Computed values

Within PET-MAD-S 1.6 (machine-learned potential), trigonal Na2LiRhH6 (P-3m1) (biaxially strained by +0.8% in the (0001) plane) (remark: without LO-TO splitting) is found to have a maximum zone-center phonon frequency (no LO-TO splitting) of 1875 cm⁻¹. Within DFT-PBEsol, tetragonal LaSi2NbO8 (I-4m2) is found to have a minimum optical phonon frequency ω_min at the Γ point (imaginary modes negative) of 83.65 cm⁻¹, an average ε_∞ of 4.627, an average lattice thermal conductivity at room temperature of 3.662 W m⁻¹ K⁻¹, a 300 K lattice thermal conductivity (LTC) transverse to the c axis of 3.482 W m⁻¹ K⁻¹, a lattice contribution to the c-axis thermal conductivity at room temperature of 4.021 W m⁻¹ K⁻¹ and a directionally averaged lattice thermal conductivity at room temperature without isotope scattering of 3.666 W m⁻¹ K⁻¹. Within DFT-PBEsol, CdHOF (Pmn21) is found to have an ω_max(Γ) of the simulation cell of 3270 cm⁻¹. Within DFT-PBEsol, CuCNSe (P63mc) is found to have a hole effective mass (harmonic mean over directions) of 0.515 m₀, an isotropic shear modulus μ (Hill approximation) of 14.84 GPa, a VRH Young's modulus of 40.33 GPa, a single-crystal elastic constant C11 of 52.56 GPa and a single-crystal elastic constant C12 of 31.91 GPa.